hydroxylated α-Al$_2$O$_3$(0001) with 15.3 bridging OH/nm², reaction O-H* + CoCp(CO)2 → O-Co(CO)2* + CpH (first ligand exchange), slab model with a 1.37 nm² lateral cell | RPBE//r2SCAN+rVV10 (remark: not checked against measurements) | ΔE$_{ads}$ before reaction (negative if bound) 0.24 eV | energy of the adsorbed products relative to the separated reactants, before desorption 3.18 eV
non-crystalline In–Ga–Zn oxide with [In]:[Ga]:[Zn] = 1:2:1, O atom (bonded to 1 In, 1 Ga and 2 Zn; 2.98 Å from the defect) at an O vacancy holding one H (charge +1; as H on metal; the missing O was bonded to 1 In, 1 Ga and 1 Zn; nearest metals Zn at 2.0 Å, Ga at 2.0 Å, In at 2.9 Å, Ga at 3.1 Å and Ga at 3.2 Å) | HSE06 on r2SCAN geometries (remark: such values missed their lab check; a learned potential made the glass) | ¹⁷O quadrupole coupling C_Q (eQV_zz/h) 3.16 MHz
hydroxylated α-cristobalite SiO$_2$(101) (single silanols, 4.9 OH/nm²), band of the skeletal bend at CH bonded to two C and Hf (the lower in wavenumber of 2 such; 2 modes per cell) at the reacting site before the step O-Hf(C5H5)(NMe2)(OH)* + H2O → O-Hf(C5H5)(OH)2* + HNMe2 (earlier: HfCp(NMe2)3 binds at O-H and loses NMe2 as HNMe2, then H2O replaces the grafted group's NMe2 with OH, releasing HNMe2), computational cell 1.6 nm² in area | DFT (PBEsol) (remark: not checked against measurements; rough, from few k-points) | I$_{IR}$ per cell (in-plane, x + y) 2.6 km/mol
beta-Ga2O3 (C2/m), F on O's site next to Zn on Ga's site, charge +1, spin 1/2, on the Ga site with 4 O at a mean 1.84 Å and the O site with 3 Ga at a mean 1.91 Å, about C1 symmetry, nucleus: O with 3 Ga at 1.88 to 2.04 Å, 2.39 Å from the atom with the most spin | HSE06 hybrid DFT | isotropic hyperfine interaction with the oxygen-17 nucleus -56.2 MHz | anisotropic ¹⁷O hyperfine coupling constant b (A∥ = a + 2b) -45.2 MHz | eQV_zz/h at the ¹⁷O nucleus 0.70 MHz | η$_Q$ 0.39 | Voronoi atomic spin population ρ 0.270 electrons | s-projected spin magnetization within the atom's PAW sphere 0.009 electrons
Zn2SnO4 (P4122) with W on 6.25% of the Zn sites (1.5×10²¹ cm⁻³), periodic array of neutral dopants, site beside 6 O, at the undoped r2SCAN lattice, site symmetry 2, no spin-orbit coupling | TASK on r2SCAN geometries (remark: not checked against measurements) | computed host bandgap before doping 2.892 eV
HfO$_4$Zr (Pc), rhodium at the hafnium position (Rh$_\text{Hf}$), polar orthorhombic phase, Hf and Zr in alternate (001) planes, charge +1, spin 1, about C1 symmetry, nucleus: Hf with 7 O at 2.02 to 2.40 Å, 3.43 Å from the atom with the most spin | PBEsol on HSE06 geometries | Voronoi atomic spin population ρ 0.002 electrons
zinc-blende BP, interstitial platinum (Pt$_\text{i}$) | r2SCAN with HSE06 band edges (remark: a lower state may be missing; spin-orbit coupling matters here, and is left out; less sure for a partly filled d or f shell; a charge may not be stable; an unsure finite-size correction) | E(+/2+) - E$_{VBM}$ 0.19 eV | E$_{CBM}$ - E(+/2+) 1.77 eV
HCN on the (001) face of Al/Cu-terminated η2-CuAl in the b < c < a setting | rev-vdW-DF2 | shortest C–Al bond length between adsorbate and surface 2.09 Å | shortest N–Al bond length between adsorbate and surface 1.88 Å | carbon–hydrogen bond length in the adsorbate 1.11 Å | carbon–nitrogen bond length in the adsorbate 1.26 Å
hydroxylated ($\bar{1}$11) surface of monoclinic HfO$_2$ with 2.3 terminal and 2.3 bridging OH groups per nm², surface O atom (bonded to H and Hf, and to Si of the adsorbate; 0.2 Å above the adsorbate-free surface's top heavy atom) beside intact adsorbed SiH2, coverage = 0.76/nm2 | HSE06 ΔSCF on r2SCAN+rVV10 geometries (remark: its lab check passed, but had no case like this) | binding energy E$_b$ of the oxygen 1s level with respect to the vacuum level of the surface without adsorbates (calibrated to one measured line) 537.78 eV | ΔE$_B$(O 1s) relative to the substrate line 2.59 eV
amorphous oxide of Ga and Zn in the atomic ratio 2:1, O atom (neighbours Zn at 1.88 Å (which has 4 O), Zn at 1.91 Å (4 O), Zn at 1.95 Å (5 O); 2.32 Å from the defect) at an O vacancy (charge 0; the missing O was bonded to 2 Ga and 2 Zn; nearest metals Ga at 1.4 Å, Ga at 1.6 Å, Zn at 2.1 Å, Zn at 2.6 Å and Ga at 3.4 Å), broadened by 1 eV, energy scale aligned to the experimental peak of ZnO | LAK with a full core hole on r2SCAN geometries (remark: such values missed their lab check; a learned potential made the glass) | leading-edge position of the O K-edge XAS at σ$_{abs}$ = 0.25 Mb 531.24 eV | intensity-weighted mean energy of the O K-edge absorption (528–548 eV) 538.74 eV | energy of the 1st of 4 peaks in the oxygen K-edge X-ray absorption spectrum 535.0 eV | position of the 2nd of 4 oxygen K-edge absorption peaks 539.6 eV | O K-edge absorption peak energy (3rd of 4 peaks) 541.9 eV | O K-edge XANES peak energy (peak 4 of 4) 545.6 eV
O-covered 4H-SiC(11$\bar{2}$0) (bare starting surface, 7.5 O nm⁻²), removal of one surface atom as CO2(g), periodic surface cell, 1.07 nm² in area | HSE06//r2SCAN+rVV10 (remark: not checked against measurements; a rebuilt layer, which a real surface needn't reach; an upper bound) | energy of removal at the most favourable site found, using surface ligands where any are needed 4.94 eV
the aqueous cleavage of the Si-Ge bond of Si(SiH3)2(OH)-GeH3 (a cluster model of SiGe) by F⁻, 3 further explicit waters, etchant at 1 mol/L, associative path | ωB97M-V/SMD//B3LYP-D4 (remark: this method missed its lab check; no saddle was found, so a constrained structure stands in for it) | Gibbs energy at 25 °C of the second transition state, where the silicon–germanium bond breaks, referenced to infinitely separated reactants 27.7 kJ mol⁻¹